Calculated properties

| formula | space group | system | functional | electron affinity [eV] |
|---|---|---|---|---|
| KSnH | P21/m | (010) surface, 6.9 Å film | DFT (r2SCAN) | 1.36 |
| In$_{2}$Ga$_{2}$BAs$_{5}$(11$\bar{2}$0) surface | R3m | film thickness 8.0 Å | DFT (r2SCAN) | 4.05 |